Simulation summary

Compound  Space group  Theory  Result
monoclinic Ba3Ge2N2  P2_1/m  r²SCAN+rVV10  per-atom electron population of the occupied Ba(5p) states 5.9; occupied Ba 5p band center relative to the Fermi level -13.20 eV; per-atom electron population of the occupied Ge(4s) states 1.5; occupied Ge 4s band center relative to the Fermi level -7.92 eV; per-atom electron population of the occupied Ge(4p) states 2.7; occupied Ge 4p band center relative to the Fermi level -2.19 eV
hexagonal CeUH2Br4  P-6m2  r²SCAN+rVV10  per-atom electron population of the occupied H(1s) states 1.1; hydrogen 1s band centre (filled states only, valence band top at zero) -4.18 eV; per-atom electron population of the occupied Br(4p) states 5.2; bromine 4p band centre (filled states only, valence band top at zero) -4.40 eV
Y2CrAgC  P4/mmm  r²SCAN  per-atom electron population of the occupied Y(4d) states 2.0; occupied Y 4d band center relative to the Fermi level -2.04 eV; per-atom electron population of the occupied Cr(3d) states 4.9; occupied Cr 3d band center relative to the Fermi level -2.07 eV; per-atom electron population of the occupied Ag(4d) states 9.7; occupied Ag 4d band center relative to the Fermi level -4.90 eV
monoclinic Ru2GeP  P2_1/c  r²SCAN  per-atom electron population of the occupied P(3p) states 3.3; occupied P 3p band center relative to the Fermi level -4.98 eV
tetragonal UOBr3  P4_2/mnm  r²SCAN+rVV10  per-atom electron population of the occupied Br(4p) states 5.1; bromine 4p band centre (filled states only, valence band top at zero) -1.69 eV
Ag8TeBr6  R-3  r²SCAN+rVV10  per-atom electron population of the occupied Br(4p) states 5.5; bromine 4p band centre (filled states only, valence band top at zero) -3.25 eV
ZrCu7Ga5  Imm2  r²SCAN  per-atom electron population of the occupied Zr(4d) states 3.2; occupied Zr 4d band center relative to the Fermi level -2.24 eV; per-atom electron population of the occupied Cu(3d) states 9.7; occupied Cu 3d band center relative to the Fermi level -3.43 eV; per-atom electron population of the occupied Ga(4s) states 1.2; occupied Ga 4s band center relative to the Fermi level -6.74 eV
MoGaAl  P1  r²SCAN  per-atom electron population of the occupied Al(3p) states 2.0; occupied Al 3p band center relative to the Fermi level -3.84 eV
monoclinic CsSc(CO3)2  C2/c  r²SCAN  per-atom electron population of the occupied Cs(5p) states 6.0; cesium 5p band centre (filled states only, valence band top at zero) -6.19 eV; per-atom electron population of the occupied Sc(3d) states 1.2; scandium 3d band centre (filled states only, valence band top at zero) -3.94 eV; per-atom electron population of the occupied C(2p) states 1.4; carbon 2p band centre (filled states only, valence band top at zero) -6.04 eV
K4Y3USe8  R-3m  r²SCAN+rVV10  per-atom electron population of the occupied Se(4p) states 4.9; selenium 4p band centre (filled states only, valence band top at zero) -3.51 eV
rhombohedral Rb4Ce3PaS8  R-3m  r²SCAN+rVV10  per-atom electron population of the occupied Rb(4p) states 6.0; occupied Rb 4p band center relative to the Fermi level -12.73 eV; per-atom electron population of the occupied Ce(5d) states 1.7; per-atom electron population of the occupied Ce(4f) states 1.2; occupied Ce 4f band center relative to the Fermi level -0.99 eV; per-atom electron population of the occupied Pa(6d) states 2.3
monoclinic Sr3Ce2ThAs6  C2/m  r²SCAN+rVV10  per-atom electron population of the occupied As(4s) states 1.6; arsenic 4s band centre (filled states only, valence band top at zero) -9.28 eV; per-atom electron population of the occupied As(4p) states 4.1; arsenic 4p band centre (filled states only, valence band top at zero) -1.24 eV
paracostibite CoSbS  -  r²SCAN  per-atom electron population of the occupied S(3p) states 4.5; sulfur 3p band centre (filled states only, valence band top at zero) -4.35 eV
Lu2Ru2O7  Fd-3m  r²SCAN  per-atom electron population of the occupied Lu(5d) states 1.1; lutetium 5d band centre (filled states only, valence band top at zero) -4.83 eV; per-atom electron population of the occupied Lu(4f) states 14; lutetium 4f band centre (filled states only, valence band top at zero) -3.73 eV; per-atom electron population of the occupied Ru(4d) states 5.8; ruthenium 4d band centre (filled states only, valence band top at zero) -3.65 eV
triclinic MnC6H2O4N2·2H2O  P-1  r²SCAN+rVV10  per-atom electron population of the occupied N(2p) states 3.3; nitrogen 2p band centre (filled states only, valence band top at zero) -5.95 eV; per-atom electron population of the occupied H(1s) states 0.4; hydrogen 1s band centre (filled states only, valence band top at zero) -8.26 eV
tetragonal SrV4O9  P4/n  r²SCAN+U  per-atom electron population of the occupied V(3d) states 3.0; vanadium 3d band centre (filled states only, valence band top at zero) -3.37 eV; per-atom electron population of the occupied O(2p) states 4.9; oxygen 2p band centre (filled states only, valence band top at zero) -3.89 eV